Simulation summary

Compound  Space group  Theory  Electric field gradient Vzz at Ag [×10²¹ V/m²]  Ag quadrupolar asymmetry parameter ηQ  Electric field gradient Vzz at Ba [×10²¹ V/m²]  Ba quadrupolar asymmetry parameter ηQ  Magnitude of e²qQ/h at the Ba site [MHz]  Highest Ba NQR frequency [MHz]
BaAg2SiTeSe3  Cm  r2SCAN+rVV10  10.1  0.20  -2.33  0.27  13.3  6.74